DFT results

Task: estimate the RPBE on rescaled r2SCAN geometries result for interstitial He in Ti2N (P42/mnm) (another low site, He next to 4 Ti and 4 N, 1.93 Å from the nearest ideal Ti site) (remark: not checked against measurements).
Answer: energy above the r2SCAN ground-state configuration (He coordinated by 4 Ti and 1 N, ZPE not included) -0.03 eV

Q: What does r2SCAN give for interstitial chlorine (Clᵢ) in TiC (Fm3̄m, #225) (alternative low-energy site, Cl kicks out a host C atom and occupies its site, coordinated by 6 Ti and 5 C, 0.05 Å from the nearest ideal C position, with host C displaced off-lattice) (remark: not checked against measurements; the lowest interstitial has a host atom off its site, which may take a high barrier to reach)?
A: The ZPE-uncorrected site energy measured from the r2SCAN-preferred chlorine site (coordination of 6 Ti and 4 C, host carbon displaced off the lattice sites) is 0.02 eV.

Task: estimate the r2SCAN+rVV10 on rescaled r2SCAN geometries result for interstitial helium (Heᵢ) in CoSi (P2₁3, #198) (alternative low-energy configuration, He coordinated to 1 Co and 3 Si, 1.51 Å from the closest Co site of the defect-free lattice) (remark: not checked against measurements).
Answer: energy above the r2SCAN ground-state configuration (He coordinated by 2 Co and 1 Si, ZPE not included) 0.16 eV

Task: estimate the RPBE on rescaled r2SCAN geometries result for interstitial H in Ta (P42/mnm) (another low site, H next to 4 Ta, 1.93 Å from the nearest ideal Ta site) (remark: not checked against measurements).
Answer: E − E_ref (no ZPE, ref. = most stable site in r2SCAN, with H adjacent to 4 Ta) 0.06 eV

Q: What does PBEsol on rescaled r2SCAN geometries give for interstitial helium (Heᵢ) in NiAl (Pm3̄m, #221) (alternative low-energy configuration, He coordinated to 2 Ni and 4 Al, 1.43 Å from the closest Ni site of the defect-free lattice) (remark: not checked against measurements)?
A: The energy above the r2SCAN ground-state configuration (He coordinated by 1 Ni and 1 Al, ZPE not included) is -0.02 eV.

Q: What does PBEsol on rescaled r2SCAN geometries give for interstitial phosphorus (Pᵢ) in Ni₃Si (Pm3̄m, #221) (another low-energy configuration, P with 8 Ni and 2 Si neighbors and 1.01 Å from the closest Ni site of the perfect crystal, host Ni pushed off-site) (remark: not checked against measurements; the small cell strains the interstitial, raising its energy)?
A: The energy above the r2SCAN ground-state configuration (P coordinated by 6 Ni and 2 Si, ZPE not included) is 0.04 eV.

Q: What does RPBE on rescaled r2SCAN geometries give for interstitial carbon (Cᵢ) in NiSi (Pnma, #62) (alternative low site, C in a 4 Si + 2 Ni environment, host Ni displaced, 0.78 Å from the nearest perfect-lattice Ni site) (remark: not checked against measurements)?
A: The energy above the r2SCAN ground-state configuration (C coordinated by 3 Si and 3 Ni, ZPE not included) is 0.16 eV.

Q: What does PBEsol on rescaled r2SCAN geometries give for interstitial bromine (Brᵢ) in IrAl (Pm3̄m, #221) (alternative low-energy configuration, Br coordinated to 2 Al and 4 Ir, 1.57 Å from the closest Al site of the defect-free lattice) (remark: not checked against measurements; the real crystal is probably full of vacancies, unlike this ideal one; the small cell strains the interstitial, raising its energy)?
A: The energy above the r2SCAN ground-state configuration (Br coordinated by 2 Al and 4 Ir, ZPE not included) is -0.03 eV.